Simulation summary

According to PET-OMAD-S (machine-learned potential), the (001) surface of SrBa<sub>3</sub> in Cmcm (3.4 Å thick) has a surface energy γ of 0.3 J m-2. At the r2SCAN meta-GGA level, the (10-10) surface of Pt<sub>7</sub>Rh<sub>2</sub> in P-31m (16.5 Å thick) shows a surface energy γ of 2.2 J m-2. At the DFT (PBEsol) level, the (010) surface of Pb<sub>3</sub>SSe<sub>2</sub> in P2<sub>1</sub>/m (8.5 Å thick) shows a surface energy γ of 0.4 J m-2. According to HSE06 hybrid DFT, the (101) surface of Y2ScCu3 in P4/mmm (9.6 Å film) (remark: doubtful: it includes the strain energy of another functional's geometry) has a surface energy γ of 1.5 J m-2. According to vdW-DF3-opt1, the (100) surface of AlCuBaSi<sub>2</sub> in I-4m2 (8.7 Å thick) (remark: doubtful: it includes the strain energy of another functional's geometry) has a surface energy γ of 1.0 J m-2. According to AM05, the (100) surface of Ga<sub>2</sub>InBaGe in C2 (9.7 Å thick) (remark: doubtful: it includes the strain energy of another functional's geometry) has a surface energy γ of 0.5 J m-2. According to HSE06 hybrid DFT, the (001) surface of V3W3Mo in P-1 (12.1 Å film) (remark: doubtful: it includes the strain energy of another functional's geometry) has a surface energy γ of 3.8 J m-2. According to PET-OMAD-S (machine-learned potential), the (10-10) surface of GaRuMg<sub>2</sub> in P6<sub>3</sub>/mmc (11.2 Å thick) has a surface energy γ of 1.5 J m-2. At the DFT (PBEsol) level, the (101) surface of Sc3PdGa2 in P4/mmm (6.3 Å film) shows a surface energy γ of 1.7 J m-2. According to PET-OMAD-S (machine-learned potential), the (311) surface of L12 Rh<sub>3</sub>Sc (5.8 Å thick) has a surface energy γ of 2.3 J m-2. According to r2SCAN meta-GGA, the (100) surface of double perovskite strontium copper tungstate (5.4 Å thick) has a surface energy γ of 0.9 J m-2. At the vdW-DF3-opt1 level, the (001) surface of orthorhombic copper germanide (13.5 Å thick) (remark: doubtful: it includes the strain energy of another functional's geometry) shows a surface energy γ of 1.2 J m-2.